First-principles data

DD-r2SCAN predicts that a technetium substitutional on aluminum in alpha-Al2O3 (spin magnetic moments of 1 and 2 μB in charge states +3 and +2, respectively) (remark: such values missed their lab check) has a vertical optical emission energy, conduction band to defect, charge +3 before capture of 8.05 eV and a vertical excitation energy from the VBM to the defect level, initial charge state +3 of 2.09 eV. HISS predicts that Zr on Si's site next to a vacancy of O in alpha-quartz SiO2 in P3221 (net spin 1 μB at charge +1 and 0 μB at charge 0) (remark: one charge is never the lowest (negative U); such values missed their lab check) has a vertical optical emission energy, conduction band to defect, charge +1 before capture of 3.92 eV, a vertical electron photoionization energy of the defect in charge state 0 of 7.10 eV, a vertical transition energy for radiative hole capture, initial charge state 0 of 1.87 eV and a vertical excitation energy from the VBM to the defect level, initial charge state +1 of 5.05 eV. HISS predicts that an oxygen vacancy paired with a tungsten substitutional on hafnium in monoclinic HfO2 (3-fold Hf-coordinated O site, mean distance 2.08 Å, total magnetic moment 1 μB for q = +3 and 2 μB for q = +2) (remark: the spin is unsure; the pair isn't bound at some charges; the host also self-traps holes; such values missed their lab check) has a vertical transition energy for radiative hole capture, initial charge state +2 of 2.16 eV and a vertical excitation energy from the VBM to the defect level, initial charge state +3 of 4.46 eV. DD-r2SCAN predicts that a silicon substitutional on hafnium in HfZrO4 in Pc (total spin moment of 0 μB in the 0 charge state and 1 μB in the -1 charge state, with a metastable structure in the 0 charge state) (remark: the host also self-traps holes; such values missed their lab check) has a vertical transition energy for radiative hole capture, initial charge state -1 of 2.98 eV. r²SCAN gives Sc on Si's site next to Sc on Si's site in 4H-SiC in P63mc (on the quasi-cubic site of Si and the quasi-cubic site of Si, net spin 1 μB at charge -1 and 0 μB at charge -2) (remark: the pair isn't bound at some charges; such energies were too low in their lab check) a vertical optical emission energy, conduction band to defect, charge -1 before capture of 1.67 eV, a vertical electron photoionization energy of the defect in charge state -2 of 2.11 eV, a vertical transition energy for radiative hole capture, initial charge state -2 of 0.50 eV and a vertical excitation energy from the VBM to the defect level, initial charge state -1 of 0.93 eV. HSE06 predicts that a nitrogen substitutional on oxygen in monoclinic ZrO2 (O site with 3 Zr ligands, mean bond length 2.09 Å, net spin moment 1 μB when the charge is +4 and 0 μB when it is +3, metastable geometry at charge +3) (remark: it has rearranged away from the named sites; one charge is never the lowest (negative U); the host also self-traps holes; such energies were too low in their lab check) has a vertical transition energy for radiative hole capture, initial charge state +3 of 0.10 eV and a vertical excitation energy from the VBM to the defect level, initial charge state +4 of 3.62 eV. HISS predicts that hydrogen at an interstitial site paired with a gallium vacancy in β-Ga2O3 in C2/m (Ga site with 4 O ligands, mean bond length 1.84 Å, net spin moment 1 μB when the charge is -1 and 0 μB when it is -2, metastable geometry at charge -2) (remark: the host also self-traps holes; such values missed their lab check) has a vertical transition energy for radiative hole capture, initial charge state -2 of 1.51 eV and a vertical excitation energy from the VBM to the defect level, initial charge state -1 of 4.34 eV. DD-r2SCAN predicts that a nickel substitutional on titanium in rutile TiO2 in P4_2/mnm (spin magnetic moments of 1 and 0 μB in charge states +1 and 0, respectively) (remark: one charge is never the lowest (negative U); the spin is unsure; the same atoms are lower as another defect; depends on the cell's size; such values missed their lab check) has a vertical optical emission energy, conduction band to defect, charge +1 before capture of 1.96 eV.